We ran RPBE//rev-vdW-DF2 on an adlayer of CN on Si-terminated TaSi2(10-12) (1.53 nm² cell) (remark: not checked against measurements; the surface itself rearranges; may be far too high, as forms that rebuild the surface were set aside) and found that its mean energy of formation per adspecies at a surface density of 11.8 nm⁻², relative to CH₄(g), NH₃(g) and H₂(g) is 3.08 eV.
When an adlayer of NiCp on Ni(111) (slab area 1.32 × 10⁻¹⁴ cm² per cell) is calculated with RPBE//rev-vdW-DF2 (remark: not checked against measurements), the E_form per adsorbate (mean, 0.8 nm⁻², reference states Ni(s), CH₄(g), H₂(g)) is 6.38 eV, the E_form per adsorbate (mean, 1.5 nm⁻², reference states Ni(s), CH₄(g), H₂(g)) is 6.79 eV, the E_form per adsorbate (mean, 3.0 nm⁻², reference states Ni(s), CH₄(g), H₂(g)) is 6.83 eV, the E_form per adsorbate (mean, 3.8 nm⁻², reference states Ni(s), CH₄(g), H₂(g)) is 7.09 eV, the E_form per adsorbate (mean, 4.5 nm⁻², reference states Ni(s), CH₄(g), H₂(g)) is 7.58 eV and the E_form per adsorbate (mean, 5.3 nm⁻², reference states Ni(s), CH₄(g), H₂(g)) is 7.80 eV.
We ran optB88-vdW//rev-vdW-DF2 on an ethylcyclopentadienyl (EtCp) adlayer on Rh(211) (slab area 1.78 × 10⁻¹⁴ cm² per cell) (remark: not checked against measurements) and found that its ΔEf per adsorbate at 0.6 nm^-2 vs. CH₄(g) and H₂(g), mean is 4.47 eV, its ΔEf per adsorbate at 1.1 nm^-2 vs. CH₄(g) and H₂(g), mean is 4.47 eV, its ΔEf per adsorbate at 1.7 nm^-2 vs. CH₄(g) and H₂(g), mean is 4.54 eV, its ΔEf per adsorbate at 2.2 nm^-2 vs. CH₄(g) and H₂(g), mean is 4.60 eV, its ΔEf per adsorbate at 2.8 nm^-2 vs. CH₄(g) and H₂(g), mean is 4.98 eV and its ΔEf per adsorbate at 3.4 nm^-2 vs. CH₄(g) and H₂(g), mean is 5.36 eV.
We ran rev-vdW-DF2 on an adlayer of dmap on Al/Ni-terminated NiAl(110) (1.64 nm² cell, dmap: 1-dimethylamino-2-propoxide) (remark: not checked against measurements; the surface itself rearranges; at best metastable in rev-vdW-DF2; a forced packing, past saturation) and found that its average formation energy ΔE_form per adsorbed species at 4.9 adsorbates/nm², with gaseous CH₄, H₂O, NH₃ and H₂ as references is 4.30 eV.
When an adlayer of atomic O on Co/Si-terminated CoSi2(110) (1.21 nm² cell) is calculated with RPBE//rev-vdW-DF2 (remark: not checked against measurements; the surface itself rearranges; lies above a mixture of thinner and denser layers in rev-vdW-DF2), the average formation energy per adsorbate with respect to O₂ gas, 7.4 adsorbates/nm² is -3.19 eV and the average formation energy per adsorbate with respect to O₂ gas, 12.4 adsorbates/nm² is -3.00 eV.
We ran RPBE//rev-vdW-DF2 on an adlayer of atomic Al on Ru(0001) (1.02 nm² cell) (remark: not checked against measurements) and found that its mean formation energy per adsorbate under Al-rich conditions (μ_Al of the bulk solid) at 1.0 nm⁻² is -0.51 eV, its mean formation energy per adsorbate under Al-rich conditions (μ_Al of the bulk solid) at 9.8 nm⁻² is -0.96 eV, its mean formation energy per adsorbate under Al-rich conditions (μ_Al of the bulk solid) at 11.8 nm⁻² is -0.96 eV, its mean formation energy per adsorbate under Al-rich conditions (μ_Al of the bulk solid) at 13.8 nm⁻² is -0.92 eV and its mean formation energy per adsorbate under Al-rich conditions (μ_Al of the bulk solid) at 15.7 nm⁻² is -0.84 eV.
We ran r2SCAN+rVV10//rev-vdW-DF2 on an adlayer of atomic F on Si-terminated C54-TiSi2(111) (1.36 nm² cell) (remark: not checked against measurements; the surface itself rearranges) and found that its average formation energy per adsorbate with respect to F₂ gas, 4.4 adsorbates/nm² is -4.16 eV, its average formation energy per adsorbate with respect to F₂ gas, 6.6 adsorbates/nm² is -4.13 eV and its average formation energy per adsorbate with respect to F₂ gas, 8.8 adsorbates/nm² is -4.15 eV.
We ran r2SCAN+rVV10//rev-vdW-DF2 on a CH overlayer on the Si-terminated (011) face of PtSi (b < a < c axis setting) (slab area 1.58 × 10⁻¹⁴ cm² per cell) (remark: not checked against measurements; the surface itself rearranges; may be too high, as it was run without spin) and found that its ΔEf per adsorbate at 7.6 nm^-2 vs. CH₄(g) and H₂(g), mean is 1.88 eV, its ΔEf per adsorbate at 8.2 nm^-2 vs. CH₄(g) and H₂(g), mean is 1.95 eV and its ΔEf per adsorbate at 10.1 nm^-2 vs. CH₄(g) and H₂(g), mean is 2.03 eV.
When Si* on Si-terminated Mo₅Si₃(110) (slab area 1.01 × 10⁻¹⁴ cm² per cell) is calculated with RPBE//rev-vdW-DF2 (remark: not checked against measurements), the ΔEf per adsorbate at 17.9 nm^-2 vs. SiH₄(g) and H₂(g), mean is 0.15 eV.
When atomic aluminum overlayer on the tungsten (110) surface (slab area 1.14 × 10⁻¹⁴ cm² per cell) is calculated with optB88-vdW//rev-vdW-DF2 (remark: not checked against measurements), the mean formation energy per adsorbate under Al-rich conditions (μ_Al of the bulk solid) at 0.9 nm⁻² is -0.65 eV, the mean formation energy per adsorbate under Al-rich conditions (μ_Al of the bulk solid) at 8.8 nm⁻² is -0.97 eV, the mean formation energy per adsorbate under Al-rich conditions (μ_Al of the bulk solid) at 10.5 nm⁻² is -0.97 eV, the mean formation energy per adsorbate under Al-rich conditions (μ_Al of the bulk solid) at 12.3 nm⁻² is -0.90 eV and the mean formation energy per adsorbate under Al-rich conditions (μ_Al of the bulk solid) at 14.1 nm⁻² is -0.86 eV.
When atomic fluorine overlayer on the platinum (111) surface (slab area 1.29 × 10⁻¹⁴ cm² per cell) is calculated with RPBE//rev-vdW-DF2 (remark: at best metastable in rev-vdW-DF2; may be far too high, as forms that rebuild the surface were set aside), the average formation energy per adsorbate with respect to F₂ gas, 19.4 adsorbates/nm² is -0.67 eV.
When CHC adlayer on Al-terminated Al₃Ti(110) (slab area 1.4 × 10⁻¹⁴ cm² per cell) is calculated with optB88-vdW//rev-vdW-DF2 (remark: not checked against measurements), the ΔEf per adsorbate at 0.7 nm^-2 vs. CH₄(g) and H₂(g), mean is 2.88 eV.
When an atomic F adlayer on N-terminated ε-TaN(101̄1) (slab area 1.12 × 10⁻¹⁴ cm² per cell) is calculated with optB88-vdW//rev-vdW-DF2 (remark: not checked against measurements; the surface itself rearranges; at best metastable in rev-vdW-DF2; may be far too high, as forms that rebuild the surface were set aside), the average formation energy per adsorbate with respect to F₂ gas, 19.7 adsorbates/nm² is -3.40 eV.
We ran r2SCAN+rVV10//rev-vdW-DF2 on IrAl(110) slab with Al/Ir termination and an Al(CH₃) adsorbate layer (slab area 1.02 × 10⁻¹⁴ cm² per cell) (remark: not checked against measurements; the surface itself rearranges; a forced packing, past saturation) and found that its E_form per adsorbate (mean, 10.8 nm⁻², reference states Al(s), CH₄(g), H₂(g)) is -0.19 eV.
When a Cp overlayer on the mixed Hf/N-terminated (100) face of HfN (slab area 1.54 × 10⁻¹⁴ cm² per cell) is calculated with r2SCAN+rVV10//rev-vdW-DF2 (remark: not checked against measurements), the ΔEf per adsorbate at 0.6 nm^-2 vs. CH₄(g) and H₂(g), mean is 4.39 eV, the ΔEf per adsorbate at 1.3 nm^-2 vs. CH₄(g) and H₂(g), mean is 4.37 eV, the ΔEf per adsorbate at 1.9 nm^-2 vs. CH₄(g) and H₂(g), mean is 4.35 eV and the ΔEf per adsorbate at 2.6 nm^-2 vs. CH₄(g) and H₂(g), mean is 4.37 eV.
When a layer of CN adsorbed on the nickel/silicon-terminated (010) face of NiSi (indexed with b < a < c) (slab area 1.16 × 10⁻¹⁴ cm² per cell) is calculated with r2SCAN+rVV10//rev-vdW-DF2 (remark: not checked against measurements; the surface itself rearranges; may be far too high, as forms that rebuild the surface were set aside), the mean energy of formation per adspecies at a surface density of 13.9 nm⁻², relative to CH₄(g), NH₃(g) and H₂(g) is 3.27 eV.
When a Cp overlayer on the mixed N/Ti-terminated (100) face of TiN (slab area 1.34 × 10⁻¹⁴ cm² per cell) is calculated with r2SCAN+rVV10//rev-vdW-DF2 (remark: not checked against measurements), the ΔEf per adsorbate at 0.7 nm^-2 vs. CH₄(g) and H₂(g), mean is 5.29 eV, the ΔEf per adsorbate at 1.5 nm^-2 vs. CH₄(g) and H₂(g), mean is 5.28 eV, the ΔEf per adsorbate at 2.2 nm^-2 vs. CH₄(g) and H₂(g), mean is 5.27 eV, the ΔEf per adsorbate at 3.0 nm^-2 vs. CH₄(g) and H₂(g), mean is 5.37 eV, the ΔEf per adsorbate at 3.7 nm^-2 vs. CH₄(g) and H₂(g), mean is 5.85 eV and the ΔEf per adsorbate at 4.5 nm^-2 vs. CH₄(g) and H₂(g), mean is 6.27 eV.
When an adlayer of CH3CH(CH3)O on Al-terminated γ-TiAl(110) (1.37 nm² cell) is calculated with RPBE//rev-vdW-DF2 (remark: not checked against measurements; the surface itself rearranges; may be far too high, as forms that rebuild the surface were set aside), the mean energy of formation per adspecies at a surface density of 7.3 nm⁻², relative to CH₄(g), H₂O(g) and H₂(g) is 3.50 eV.
We ran rev-vdW-DF2 on an adlayer of NH2 on Si-terminated tetragonal MoSi2(112) (1.24 nm² cell) (remark: not checked against measurements; the surface itself rearranges) and found that its ΔEf per adsorbate at 4.8 nm^-2 vs. NH₃(g) and H₂(g), mean is -0.85 eV, its ΔEf per adsorbate at 6.5 nm^-2 vs. NH₃(g) and H₂(g), mean is -0.80 eV, its ΔEf per adsorbate at 8.1 nm^-2 vs. NH₃(g) and H₂(g), mean is -0.75 eV, its ΔEf per adsorbate at 9.7 nm^-2 vs. NH₃(g) and H₂(g), mean is -0.65 eV, its ΔEf per adsorbate at 12.9 nm^-2 vs. NH₃(g) and H₂(g), mean is -0.48 eV and its ΔEf per adsorbate at 13.7 nm^-2 vs. NH₃(g) and H₂(g), mean is -0.41 eV.
We ran r2SCAN+rVV10//rev-vdW-DF2 on an adlayer of TaCp on Al-terminated Al3Ta(110) (1.86 nm² cell) (remark: not checked against measurements; may be too high, as it was run without spin) and found that its E_form per adsorbate (mean, 0.5 nm⁻², reference states Ta(s), CH₄(g), H₂(g)) is 5.58 eV, its E_form per adsorbate (mean, 1.1 nm⁻², reference states Ta(s), CH₄(g), H₂(g)) is 5.18 eV, its E_form per adsorbate (mean, 2.7 nm⁻², reference states Ta(s), CH₄(g), H₂(g)) is 5.38 eV and its E_form per adsorbate (mean, 4.3 nm⁻², reference states Ta(s), CH₄(g), H₂(g)) is 5.79 eV.
When F-covered CoAl(110) surface with Al/Co termination (atomic F adlayer) (slab area 0.91 × 10⁻¹⁴ cm² per cell) is calculated with RPBE//rev-vdW-DF2 (remark: not checked against measurements; the surface itself rearranges; at best metastable in rev-vdW-DF2), the average formation energy per adsorbate with respect to F₂ gas, 15.4 adsorbates/nm² is -3.17 eV.
We ran optB88-vdW//rev-vdW-DF2 on an adlayer of atomic C on Si-terminated HfSi(210) (axes b < c < a) (1.07 nm² cell) (remark: not checked against measurements; the surface itself rearranges) and found that its ΔEf per adsorbate at 0.9 nm^-2 vs. CH₄(g) and H₂(g), mean is 2.00 eV, its ΔEf per adsorbate at 3.7 nm^-2 vs. CH₄(g) and H₂(g), mean is 1.94 eV, its ΔEf per adsorbate at 5.6 nm^-2 vs. CH₄(g) and H₂(g), mean is 1.93 eV, its ΔEf per adsorbate at 7.5 nm^-2 vs. CH₄(g) and H₂(g), mean is 1.97 eV, its ΔEf per adsorbate at 8.4 nm^-2 vs. CH₄(g) and H₂(g), mean is 1.98 eV and its ΔEf per adsorbate at 11.2 nm^-2 vs. CH₄(g) and H₂(g), mean is 2.08 eV.
When CHC adlayer on Si-terminated Mo₃Si(110) (slab area 1.35 × 10⁻¹⁴ cm² per cell) is calculated with RPBE//rev-vdW-DF2 (remark: not checked against measurements; the surface itself rearranges; at best metastable in rev-vdW-DF2; a forced packing, past saturation), the ΔEf per adsorbate at 12.6 nm^-2 vs. CH₄(g) and H₂(g), mean is 4.36 eV and the ΔEf per adsorbate at 13.3 nm^-2 vs. CH₄(g) and H₂(g), mean is 4.83 eV.
When an adlayer of Cp on Si-terminated TiSi(210) (axes b < c < a) (slab area 0.97 × 10⁻¹⁴ cm² per cell) is calculated with optB88-vdW//rev-vdW-DF2 (remark: not checked against measurements), the ΔEf per adsorbate at 1.0 nm^-2 vs. CH₄(g) and H₂(g), mean is 4.55 eV.